## NaAgBr4 (P21/c)
r2SCAN+rVV10 results
mh* (DOS): 4.3 m₀
effective density of states at the valence band edge at 300 K: 2.3e+20 per cm³
valence-band separation Ev1 − Ev2: 0.03 eV

## GeAsP (P2_1, monoclinic)
r2SCAN+rVV10 results
mh* (DOS): 0.94 m₀
effective density of states at the valence band edge at 300 K: 2.3e+19 per cm³
valence-band separation Ev1 − Ev2: 0.50 eV

## InCdF3 (C2/m, monoclinic)
r2SCAN+rVV10 results
mh* (DOS): 2.0 m₀
effective density of states at the valence band edge at 300 K: 7e+19 per cm³
valence-band separation Ev1 − Ev2: 2.06 eV

## C12H12EuNaO12 (C222_1, orthorhombic)
r2SCAN+rVV10 results
mh* (DOS): 5.7 m₀
effective density of states at the valence band edge at 300 K: 3.4e+20 per cm³
valence-band separation Ev1 − Ev2 within the VBM spin channel: 0.16 eV
energy spacing ΔE between the α- and β-spin valence-band tops: 0.00 eV

## In2(SO4)3·5H2O (P-1, triclinic)
r2SCAN+rVV10 results
mh* (DOS): 15 m₀
effective density of states at the valence band edge at 300 K: 1.5e+21 per cm³
valence-band separation Ev1 − Ev2: 0.00 eV

## Pb5SnBr12 (C2/m)
r2SCAN+rVV10 results
mh* (DOS): 3.3 m₀
effective density of states at the valence band edge at 300 K: 1.5e+20 per cm³
valence-band separation Ev1 − Ev2: 0.48 eV

## Co(C4H6N8)(N3)2 (P-1, triclinic)
r2SCAN+rVV10 results
mh* (DOS): 8.4 m₀
effective density of states at the valence band edge at 300 K: 6.1e+20 per cm³
valence-band separation Ev1 − Ev2 within the VBM spin channel: 0.14 eV

## Sn2S3O12 (P-1, triclinic)
r²SCAN results
mh* (DOS): 4.4 m₀
effective density of states at the valence band edge at 300 K: 2.3e+20 per cm³
valence-band separation Ev1 − Ev2: 0.22 eV